First-principles data

We ran r²SCAN+rVV10 on Ba4PtN (C2/m) and found that its atomic volume is 39.8 Å³/atom.
We ran r²SCAN+rVV10 on a (010)-oriented surface of CsSeCN (Pnma) (top layer CsSeCN, then CsSeCN) and found that its change in distance of the outermost Cs atoms from the slab midplane on relaxation is -0.05 Å, its change in distance of the outermost C atoms from the slab midplane on relaxation is 0.05 Å, its change in distance of the outermost N atoms from the slab midplane on relaxation is 0.04 Å and its change in distance of the outermost Se atoms from the slab midplane on relaxation is 0.04 Å.
When a Zn-on-Ga substitution in Ga3O3(PO4) (R3m) is calculated with r²SCAN with HSE06 band edges (remark: further charges may be stable), the 0–0 transition energy for electron capture starting from charge state 0 is 3.56 eV, the Franck–Condon relaxation energy on electron trapping by the 0 charge state is 1.34 eV, the average phonon energy for electron capture in charge state 0 is 57 meV, the lower bound on the electron–phonon coupling strength (Huang–Rhys S) for electron capture at defect charge 0 is 23.7, the classical energy barrier to non-radiative electron capture by the defect in charge state 0 is 0.92 eV and the emission peak energy for radiative electron capture in charge state 0 is 2.22 eV.
We ran r²SCAN with HSE06 band edges on an O-on-N substitution in ordered Sc0.5Al0.5N (Pmc21) (2b site (0.5, 0.36, 0.1)) and found that its emission linewidth at 300 K for hole capture by the 0 charge state is 0.56 eV.
When a missing Y atom in YCuSe2 (yttrium copper selenide) (C2/m) (growth conditions giving the lowest defect formation energy) is calculated with r²SCAN with HSE06 band edges, the defect formation energy at the valence band maximum (q = +1) is 2.74 eV, the defect formation energy at the valence band maximum (q = -1) is 3.32 eV and the defect formation energy at the valence band maximum (q = -3) is 3.93 eV.
When a (10-1)-oriented surface of C18H12F4MnN2O6 (P-1) (top layer H (out of CH), then HO2F (out of CH2O2F), F (out of CNF), C and 2 C, from the bulk band edges) is calculated with HSE06, the IP is 6.48 eV.
When NiSb2O6 (P42/mnm) is calculated with r²SCAN+U, the energy above the hull (EAH) is 0.0 meV/atom, the density ρ is 6.58 g cm⁻³ and the formation energy with SOC is -1.610 eV/atom.
We ran HSE06 on a (100)-oriented surface of Ba2V2Te2O11 (P21/m) (top layer O (out of VO), then O, V (out of VO) and O, from the bulk band edges) and found that its electron affinity is 4.19 eV.